First-principles data

strontium metatantalate (No. 162) / r2SCAN meta-GGA / static dielectric constant 16.6; vs expt.: SrTa2O6 (phase not stated): static permittivity = 110